Simulation summary

Calculations on BiSnK2 [Pbcm] (at the r2SCAN equilibrium geometry, lattice constants ordered c < a < b) with HSE06 hybrid DFT (remark: without dispersion, so weakly bound layers or chains may lie too far apart; this method found a gap on its coarse mesh, which may be false) yield a ballistic conductance per unit area across the (001) plane of 0.168 ×10¹⁵ S/m², a ballistic conductance per unit area across the (100) plane of 0.0187 ×10¹⁵ S/m², a ballistic conductance per unit area across the (010) plane of 0.0167 ×10¹⁵ S/m², a ballistic conductance per unit area across the (110) plane of 0.0197 ×10¹⁵ S/m², a ballistic conductance per unit area across the (101) plane of 0.123 ×10¹⁵ S/m² and a ballistic conductance per unit area across the (011) plane of 0.152 ×10¹⁵ S/m².

With RPBE, we obtain for InRuSc2 [P4/mmm] (remark: not checked against measurements) a ballistic conductance per unit area across the (001) plane of 0.478 ×10¹⁵ S/m², a ballistic conductance per unit area across the (100) plane of 0.304 ×10¹⁵ S/m², a ballistic conductance per unit area across the (110) plane of 0.349 ×10¹⁵ S/m², a ballistic conductance per unit area across the (101) plane of 0.380 ×10¹⁵ S/m², a ballistic conductance per unit area across the (111) plane of 0.388 ×10¹⁵ S/m² and an orientation-averaged ballistic conductance per unit area of 0.417 ×10¹⁵ S/m².

With GGA-PBEsol, we obtain for Li2La2Ge3 [Cmcm] (r2SCAN structure, axes a < c < b) a ballistic conductance per unit area across the (111) plane of 0.127 ×10¹⁵ S/m².

With r²SCAN (VASP), we obtain for CrB-type vanadium monoboride (remark: not checked against measurements) a ballistic conductance per unit area across the (001) plane of 0.611 ×10¹⁵ S/m², a ballistic conductance per unit area across the (100) plane of 0.476 ×10¹⁵ S/m², a ballistic conductance per unit area across the (010) plane of 0.604 ×10¹⁵ S/m², a ballistic conductance per unit area across the (110) plane of 0.494 ×10¹⁵ S/m², a ballistic conductance per unit area across the (101) plane of 0.526 ×10¹⁵ S/m² and a ballistic conductance per unit area across the (011) plane of 0.605 ×10¹⁵ S/m².

Calculations on β-Pd3Nb [Pmmn] (at the r2SCAN equilibrium geometry, lattice constants ordered c < a < b) with HSE06 hybrid DFT yield a ballistic conductance per unit area across the (111) plane of 0.410 ×10¹⁵ S/m².

With LAK, we obtain for Au2Ba [P6/mmm] (at the r2SCAN equilibrium geometry) a ballistic conductance per unit area across the (0001) plane of 0.196 ×10¹⁵ S/m², a ballistic conductance per unit area across the (10-10) plane of 0.313 ×10¹⁵ S/m², a ballistic conductance per unit area across the (11-20) plane of 0.313 ×10¹⁵ S/m² and a ballistic conductance per unit area across the (10-11) plane of 0.283 ×10¹⁵ S/m².

Calculations on hafnium lead carbide MAX phase with r²SCAN + SOC (remark: not checked against measurements) yield a ballistic conductance per unit area across the (0001) plane of 0.194 ×10¹⁵ S/m², a ballistic conductance per unit area across the (10-10) plane of 0.632 ×10¹⁵ S/m², a ballistic conductance per unit area across the (11-20) plane of 0.638 ×10¹⁵ S/m², a ballistic conductance per unit area across the (10-11) plane of 0.624 ×10¹⁵ S/m² and an orientation-averaged ballistic conductance per unit area of 0.527 ×10¹⁵ S/m².

With HSE06 hybrid DFT, we obtain for Rh2B [Pnma] (r²SCAN geometry, b < a < c setting) a ballistic conductance per unit area across the (111) plane of 0.602 ×10¹⁵ S/m².

With r2SCAN meta-GGA, we obtain for Rh2Y3Si3 [Cmcm] (r²SCAN geometry, a < b < c setting) a ballistic conductance per unit area across the (111) plane of 0.318 ×10¹⁵ S/m².

With LAK, we obtain for CaRh6As4 [P-6m2] (r2SCAN structure) a ballistic conductance per unit area across the (0001) plane of 0.411 ×10¹⁵ S/m², a ballistic conductance per unit area across the (10-10) plane of 0.384 ×10¹⁵ S/m², a ballistic conductance per unit area across the (11-20) plane of 0.393 ×10¹⁵ S/m² and a ballistic conductance per unit area across the (10-11) plane of 0.394 ×10¹⁵ S/m².

With r2SCAN meta-GGA, we obtain for A15 OsNb3 (at the r2SCAN equilibrium geometry) a ballistic conductance per unit area across the (001) plane of 0.644 ×10¹⁵ S/m², a ballistic conductance per unit area across the (110) plane of 0.694 ×10¹⁵ S/m² and a ballistic conductance per unit area across the (111) plane of 0.726 ×10¹⁵ S/m².

Calculations on AgRbF3 [I4/mcm] (at the r2SCAN equilibrium geometry) with r2SCAN meta-GGA yield a ballistic conductance per unit area across the (001) plane of 0.269 ×10¹⁵ S/m², a ballistic conductance per unit area across the (100) plane of 0.192 ×10¹⁵ S/m², a ballistic conductance per unit area across the (110) plane of 0.177 ×10¹⁵ S/m², a ballistic conductance per unit area across the (101) plane of 0.230 ×10¹⁵ S/m² and a ballistic conductance per unit area across the (111) plane of 0.216 ×10¹⁵ S/m².

With r²SCAN + SOC, we obtain for NiMgGe [Pnma] (remark: not checked against measurements) a ballistic conductance per unit area across the (001) plane of 0.493 ×10¹⁵ S/m², a ballistic conductance per unit area across the (100) plane of 0.406 ×10¹⁵ S/m², a ballistic conductance per unit area across the (010) plane of 0.655 ×10¹⁵ S/m², a ballistic conductance per unit area across the (110) plane of 0.597 ×10¹⁵ S/m², a ballistic conductance per unit area across the (101) plane of 0.470 ×10¹⁵ S/m² and a ballistic conductance per unit area across the (011) plane of 0.636 ×10¹⁵ S/m².

With GGA-PBEsol, we obtain for AlNbNi2 [Fm-3m] (at the r2SCAN equilibrium geometry) (remark: the lattice has imaginary phonons at 295 K in one or more functionals) a ballistic conductance per unit area across the (001) plane of 0.563 ×10¹⁵ S/m², a ballistic conductance per unit area across the (110) plane of 0.591 ×10¹⁵ S/m² and a ballistic conductance per unit area across the (111) plane of 0.614 ×10¹⁵ S/m².

Calculations on Cu2YSi2 [I4/mmm] (at the r2SCAN equilibrium geometry) with r2SCAN meta-GGA yield a ballistic conductance per unit area across the (001) plane of 0.482 ×10¹⁵ S/m², a ballistic conductance per unit area across the (100) plane of 0.459 ×10¹⁵ S/m², a ballistic conductance per unit area across the (110) plane of 0.434 ×10¹⁵ S/m², a ballistic conductance per unit area across the (101) plane of 0.466 ×10¹⁵ S/m² and a ballistic conductance per unit area across the (111) plane of 0.441 ×10¹⁵ S/m².

With GGA-PBEsol, we obtain for Ni2Zn3Ge [Fd-3m] (r2SCAN structure) a ballistic conductance per unit area across the (001) plane of 0.565 ×10¹⁵ S/m², a ballistic conductance per unit area across the (110) plane of 0.579 ×10¹⁵ S/m² and a ballistic conductance per unit area across the (111) plane of 0.570 ×10¹⁵ S/m².

Calculations on PtBiSe [P213] (at the r2SCAN equilibrium geometry) with GGA-PBEsol yield a ballistic conductance per unit area across the (001) plane of 0.378 ×10¹⁵ S/m², a ballistic conductance per unit area across the (110) plane of 0.354 ×10¹⁵ S/m² and a ballistic conductance per unit area across the (111) plane of 0.363 ×10¹⁵ S/m².

With GGA-PBEsol, we obtain for antiperovskite InLa3C (at the r2SCAN equilibrium geometry) a ballistic conductance per unit area across the (001) plane of 0.289 ×10¹⁵ S/m², a ballistic conductance per unit area across the (110) plane of 0.292 ×10¹⁵ S/m² and a ballistic conductance per unit area across the (111) plane of 0.298 ×10¹⁵ S/m².

Calculations on NiSc [Pm-3m] with r²SCAN + SOC (remark: not checked against measurements) yield a ballistic conductance per unit area across the (001) plane of 0.924 ×10¹⁵ S/m², a ballistic conductance per unit area across the (110) plane of 1.05 ×10¹⁵ S/m², a ballistic conductance per unit area across the (111) plane of 1.11 ×10¹⁵ S/m² and an orientation-averaged ballistic conductance per unit area of 1.04 ×10¹⁵ S/m².

Calculations on Au3Y [Pmmn] (r²SCAN geometry, a < c < b setting) with LAK yield a ballistic conductance per unit area across the (111) plane of 0.426 ×10¹⁵ S/m².

Calculations on In5IrLa [P4/mmm] (at the r2SCAN equilibrium geometry) with LAK yield a ballistic conductance per unit area across the (001) plane of 0.309 ×10¹⁵ S/m², a ballistic conductance per unit area across the (100) plane of 0.405 ×10¹⁵ S/m², a ballistic conductance per unit area across the (110) plane of 0.443 ×10¹⁵ S/m², a ballistic conductance per unit area across the (101) plane of 0.398 ×10¹⁵ S/m² and a ballistic conductance per unit area across the (111) plane of 0.427 ×10¹⁵ S/m².

Calculations on Ni2VGa [Fm-3m] (r2SCAN structure) with HSE06 hybrid DFT (remark: the lattice has imaginary phonons at 295 K in one or more functionals) yield a ballistic conductance per unit area across the (001) plane of 0.623 ×10¹⁵ S/m², a ballistic conductance per unit area across the (110) plane of 0.648 ×10¹⁵ S/m² and a ballistic conductance per unit area across the (111) plane of 0.675 ×10¹⁵ S/m².

Calculations on AuCd-type PtMo with RPBE (remark: not checked against measurements) yield a ballistic conductance per unit area across the (001) plane of 0.493 ×10¹⁵ S/m², a ballistic conductance per unit area across the (100) plane of 0.790 ×10¹⁵ S/m², a ballistic conductance per unit area across the (010) plane of 0.847 ×10¹⁵ S/m², a ballistic conductance per unit area across the (110) plane of 0.913 ×10¹⁵ S/m², a ballistic conductance per unit area across the (101) plane of 0.710 ×10¹⁵ S/m² and a ballistic conductance per unit area across the (011) plane of 0.821 ×10¹⁵ S/m².

With LAK, we obtain for ZnNi2La2 [Immm] (r²SCAN geometry, a < b < c setting) a ballistic conductance per unit area across the (111) plane of 0.479 ×10¹⁵ S/m².

With HSE06 hybrid DFT, we obtain for Zn11Y3 [Immm] (r²SCAN geometry, a < b < c setting) a ballistic conductance per unit area across the (001) plane of 0.407 ×10¹⁵ S/m², a ballistic conductance per unit area across the (100) plane of 0.561 ×10¹⁵ S/m², a ballistic conductance per unit area across the (010) plane of 0.384 ×10¹⁵ S/m², a ballistic conductance per unit area across the (110) plane of 0.540 ×10¹⁵ S/m², a ballistic conductance per unit area across the (101) plane of 0.552 ×10¹⁵ S/m² and a ballistic conductance per unit area across the (011) plane of 0.409 ×10¹⁵ S/m².

Calculations on B20 rhodium monosilicide (at the r2SCAN equilibrium geometry) with HSE06 hybrid DFT yield a ballistic conductance per unit area across the (001) plane of 0.0782 ×10¹⁵ S/m², a ballistic conductance per unit area across the (110) plane of 0.0803 ×10¹⁵ S/m² and a ballistic conductance per unit area across the (111) plane of 0.0812 ×10¹⁵ S/m².

With RPBE, we obtain for CrB-type AlZr (remark: not checked against measurements) a ballistic conductance per unit area across the (111) plane of 0.695 ×10¹⁵ S/m² and an orientation-averaged ballistic conductance per unit area of 0.570 ×10¹⁵ S/m².

With HSE06 hybrid DFT, we obtain for Ga5Ca3 [Cmcm] (r²SCAN geometry, a < b < c setting) a ballistic conductance per unit area across the (001) plane of 0.179 ×10¹⁵ S/m², a ballistic conductance per unit area across the (100) plane of 0.340 ×10¹⁵ S/m², a ballistic conductance per unit area across the (010) plane of 0.153 ×10¹⁵ S/m², a ballistic conductance per unit area across the (110) plane of 0.318 ×10¹⁵ S/m², a ballistic conductance per unit area across the (101) plane of 0.330 ×10¹⁵ S/m² and a ballistic conductance per unit area across the (011) plane of 0.165 ×10¹⁵ S/m².

Calculations on Sc4Ir7Si6 [Im-3m] (r2SCAN structure) with HSE06 hybrid DFT yield a ballistic conductance per unit area across the (001) plane of 0.283 ×10¹⁵ S/m², a ballistic conductance per unit area across the (110) plane of 0.298 ×10¹⁵ S/m² and a ballistic conductance per unit area across the (111) plane of 0.301 ×10¹⁵ S/m².

Calculations on Li2CdSn [Fm-3m] (r2SCAN structure) with r2SCAN meta-GGA (remark: the lattice has imaginary phonons at 295 K in one or more functionals) yield a ballistic conductance per unit area across the (001) plane of 0.554 ×10¹⁵ S/m², a ballistic conductance per unit area across the (110) plane of 0.616 ×10¹⁵ S/m² and a ballistic conductance per unit area across the (111) plane of 0.630 ×10¹⁵ S/m².

With GGA-PBEsol, we obtain for ZrAu4 [Pnma] (r2SCAN structure, axes b < a < c) a ballistic conductance per unit area across the (001) plane of 0.315 ×10¹⁵ S/m², a ballistic conductance per unit area across the (100) plane of 0.329 ×10¹⁵ S/m², a ballistic conductance per unit area across the (010) plane of 0.423 ×10¹⁵ S/m², a ballistic conductance per unit area across the (110) plane of 0.388 ×10¹⁵ S/m², a ballistic conductance per unit area across the (101) plane of 0.325 ×10¹⁵ S/m² and a ballistic conductance per unit area across the (011) plane of 0.410 ×10¹⁵ S/m².

With r2SCAN meta-GGA, we obtain for HgPd5As [P4/mmm] (at the r2SCAN equilibrium geometry) a ballistic conductance per unit area across the (001) plane of 0.579 ×10¹⁵ S/m², a ballistic conductance per unit area across the (100) plane of 0.507 ×10¹⁵ S/m², a ballistic conductance per unit area across the (110) plane of 0.556 ×10¹⁵ S/m², a ballistic conductance per unit area across the (101) plane of 0.540 ×10¹⁵ S/m² and a ballistic conductance per unit area across the (111) plane of 0.549 ×10¹⁵ S/m².